At the DLPNO-CCSD(T)/CBS//B3LYP-D4 plus ωB97M-V/SMD solvation level, the aqueous oxidation of the Si-H bond of SiH2(NH2)-H (a cluster model of hydrogen-rich nitride or polysilazane) by peracetic acid (1 M etchant, +3 explicit H2O, multi-step oxidation) (remark: this method missed its lab check) shows a ΔG of the reactant complex vs. separated reactants (25 °C) of 21.7 kJ/mol, a ΔGIM relative to the sum of the isolated reactants (adduct intermediate, T = 25 °C) of -24.0 kJ/mol, a relative free energy ΔG of transition state 2 (H–O formation with rupture of Si–H and O–O) at 25 °C with the separated reactants taken as zero of 33.8 kJ/mol and a G(product complex) − G(separated reactants) at 25 °C of -469.3 kJ/mol.
At the r2SCAN on HSE06 geometries level, the tungsten–aluminum complex (W(Hf)–Al(Zr)) in Hf1 O4 Zr1 [Pc] (polar orthorhombic phase, Hf and Zr in alternate (001) planes, charge -2, spin 3/2, about C1 symmetry, nucleus: O with 1 Hf at 2.03 Å and 2 Zr at 2.03 to 2.14 Å, 2.89 Å from the atom with the most spin) shows a spin density integrated over the atom's Voronoi cell of 0.030 electrons.
At the DFT (r2SCAN) level, interstitial sodium (Na(i)) diffusion in hexagonal Al1 C1 V2 [P63/mmc] shows a magnetic moment of the sodium atom in the minimum-energy configuration of 0 μB, a ground-state relaxation volume of 19.4 Å3, a d_min(Na-Al) in the lowest-energy configuration of 2.19 Å and a d_min(Na-V) in the lowest-energy configuration of 2.48 Å.
According to RPBE on r2SCAN+rVV10 geometries, (111)-oriented polar orthorhombic HfO2 (space group Pca2_1) between short-circuited (0001)-oriented ruthenium electrodes (6 cation planes thick, hcp Ru strained to fit the film, abrupt single-domain model, polarization counted from cubic fluorite, with 1/2 F added for each outermost cation at its top interface, polarized away from the top interface) (remark: not checked against measurements) has an internal electric field along the film normal (positive along the polarization) of -1.6 MV/cm.
At the DFT (r2SCAN) level, nitrogen-doped polar orthorhombic ZrO2 (space group Pca2_1), N on 3.12% of anion sites, compensating V_O on 1.56% of O sites (epitaxially matched to polar-phase (001) at +2% in-plane biaxial strain, oriented to minimize its own energy, Zr32O61N2 cell) (remark: not checked against measurements) shows a relative energy (polar Pca2_1 film = 0) of -14.9 meV per formula unit.
At the PBE0-D3(BJ) on r2SCAN+rVV10 geometries level, the reaction La-O + NH3 → La-NH2 + H-O of one molecule with one La-O bond in amorphous phase of La2O3 (mean value for 3 representative bonds) (remark: the same calculation in r2SCAN+rVV10 missed its lab check on reaction energies; a learned potential made the glass; the search is unsure in glasses with a metal; at some sites the attacked bond doesn't fully break; at some sites it includes a lasting rearrangement of the glass) shows a reaction energy ΔE referenced to the isolated molecule and the bare glass, negative if favorable of 0.20 eV.
At the optB88-vdW//rev-vdW-DF2 level, the reaction Si2Cl6* → SiCl2SiCl3* + Cl* on Si-terminated Mo3Si(110) precovered with 7.4 Cl per nm² (lateral cell area: 1.35 nm²) (remark: the same calculation in rev-vdW-DF2 missed its lab check on clean surfaces' barriers; the barrier may be too high, as the path starts above the reactants' lowest state; the layer rearranges into a higher form than its reference, and a lower one may exist) shows an activation barrier relative to the adsorbed reactant of 2.24 eV and an apparent activation energy relative to the gas-phase reactant of 1.59 eV.
According to DFT-PBEsol, molybdenum incorporated on the indium sublattice in bixbyite In2O3 [Ia-3] (In site (C2), charge +2, total moment 1 μB) (remark: the force constants are rough; sensitive to a small gap between the defect's levels) has a k_stretch(Mo–O) for the 2 nearest O atoms of 10.9 eV/Å², a spring constant for stretching between molybdenum and the 3rd to 4th closest oxygen atoms of 10.1 eV/Å² and a radial spring constant between molybdenum and the 5th to 6th closest oxygen atoms of 1.8 eV/Å².
At the PW6B95-D3(BJ)//ωB97X-D3(BJ) level, the gas-phase abstraction Rh(C2H4)2(acac) + NH2 → Rh(CH3C(O)CHC(CH2)O)(C2H4)2 + NH3 (acac: acetylacetonate) (remark: the same calculation in ωB97M-V missed its lab check on transition metals' reaction enthalpies) shows a reaction enthalpy ΔHr (298 K) of -56.7 kJ/mol.
According to LAK ΔSCF on r2SCAN geometries, the metal atom (of those within 4 Å) whose 1s level changes most at interstitial H (charge +1) in amorphous indium gallium zinc oxide with an atomic ratio of In:Ga:Zn = 2:1:1 (remark: not checked against measurements; a learned potential made the glass; some sites include a lasting rearrangement of the glass) has a 1-sigma scatter of the Ga 2p core-electron binding energy shift (ΔCEBE) across 7 sites where the atom concerned is gallium of 0.30 eV and a 1-sigma scatter of the In 3d core-electron binding energy shift (ΔCEBE) across 19 sites where the atom concerned is indium of 0.30 eV.
According to HISS, interstitial O near the interface of SiO2 on the polar faces of 4H-SiC (model 3) (0.7 Å into the amorphous SiO2 from interface 1, the Si face, (0001), of 4H-SiC against SiO2, bonded to 1 C + 1 Si at charge +2, bonded to 2 Si at charge -2) (remark: one site in one model; the same calculation in HSE06 missed its lab check) has an effective electron correlation energy, U_eff, of the defect in charge state +1 of -0.35 eV.
At the RPBE-D3//r2SCAN+rVV10 level, EtOH adsorbed on β-Si3N4(10-10) with 4.5 NH2 and 4.5 NH per nm² (not dissociated, surface concentration 0.76E14 cm-2) (remark: not checked against measurements) shows an adsorption energy E_ads (negative = exothermic) of -0.74 eV.